{"formula": "Cu2GeTeSe2", "sg": "Imm2", "xc": "DFT-r2SCAN", "rigidity modulus [GPa]": 29, "tensile modulus [GPa]": 75}
{"formula": "Cr3Au5", "sg": "No. 65", "xc": "r²SCAN+rVV10", "rigidity modulus [GPa]": 48, "tensile modulus [GPa]": 131}
{"formula": "FeNi3Be2", "sg": "P4/mmm", "xc": "DFT-r2SCAN", "rigidity modulus [GPa]": 114, "tensile modulus [GPa]": 287}
{"formula": "Ta4MoSb4", "sg": "No. 87", "xc": "DFT-r2SCAN", "rigidity modulus [GPa]": 58, "tensile modulus [GPa]": 145}